{"compound": "4H-SiC", "system": "nearest-neighbor S_C–B_C pair, in its lowest form at each charge", "method": "DD-r²SCAN", "remark": "its two charges lie on unlike sites or axes; not checked against measurements", "(+1/0) level relative to the valence band maximum [eV]": 2.97, "rate of change with pressure of ET − EV for the (+1/0) level [meV/GPa]": 5, "pressure derivative of the (+1/0) level depth below the conduction-band minimum [meV/GPa]": -2}
{"compound": "wurtzite AlN", "space_group": "P6_3mc", "system": "nearest-neighbor Y_Al–Si_Al pair, in its lowest form at each charge", "method": "r2SCAN", "remark": "not checked against measurements", "acceptor ionization energy (0/-1) [eV]": 4.85, "rate of change with pressure of ET − EV for the (0/-1) level [meV/GPa]": 21, "pressure derivative of the (0/-1) level depth below the conduction-band minimum [meV/GPa]": 21}